DFT results

Task: estimate the SOGGA result for HfNbC (space group R3m, No. 160).
Answer: ρλ figure of merit for basal-plane transport 12.15 10⁻¹⁶ Ω m² and ρλ along the c-axis 8.499 10⁻¹⁶ Ω m²